First-principles data

Crystal; Symmetry; System; Theory; Density of states N(E) averaged over approximately EF ± 0.4 eV [states/eV per atom]
monoclinic Ag4AuPd; No. 12; neutral silver vacancy defect (next to 7 Ag, 2 Au and 3 Pd), 36-atom cell; mBEEF; 0.270